Calculated properties

With r2SCAN molecular dynamics, we obtain for one impact of a neutral 25 eV Xe atom on GaN(0001) with θ(Cl) = 3/4 ML, 1 ML being one per top Ga (normal incidence, b(Cl) = 1.42 Å and b(Ga) = 0.16 Å, with Cl 1.8 Å above and Ga 0.1 Å below the top, Ts = 0 K) (remark: not checked against measurements; one trajectory, not a mean) an E_kin(reflected Xe) of 3.14 eV, a fraction of incident energy retained by the reflected Xe of 12.5 %, a Xe reflection angle (from the surface normal) of 7 degrees and an angle between the incoming and outgoing velocity vectors of the reflected xenon of 173 degrees.